substrate-free Hf0.5Zr0.5O2 film 8 cation layers thick, cut parallel to the (100) plane of the tetragonal P42/nmc crystal, 3 HF adsorbed on each side of the slab per 37 Å² cell, Hf and Zr on alternating planes, indexed to a 3.6 × 3.6 × 5.2 Å bulk cell
functional: r2SCAN+rVV10
remark: not checked against measurements; it may have no barrier to the lower form; only metastable
surface stress along the 5.18 Å cell edge (tensile positive): -1.84 N/m
surface stress perpendicular to the 5.18 Å cell edge (tensile positive): -2.22 N/m
absolute shear surface stress along the 5.18 Å lattice vector: 0.62 N/m

free-standing (-101) slab of monoclinic (P21/c) HfO2 with 8 cation layers, surface loading of 3 NH3 for every 35 Å² of each face
functional: r2SCAN+rVV10
remark: not checked against measurements
surface stress along the 5.18 Å cell edge (tensile positive): 1.51 N/m
surface stress perpendicular to the 5.18 Å cell edge (tensile positive): 1.66 N/m
absolute shear surface stress along the 5.18 Å lattice vector: 0.01 N/m